Crystal	Space group	Case	Theory	Remark	Result
ferroelectric LiTaO3	#161	Zn_Ta	DD-RSH-CAM	this charge state isn't settled	distance between Zn and its nearest neighbor O in the -3 charge state 2.02 angstrom; displacement of Zn from the lattice site in charge state -3 0.03 angstrom
beta-Ga2O3	-	Zn_i	DD-RSH-CAM	-	distance between Zn and its nearest neighbor O in the +2 charge state 1.83 angstrom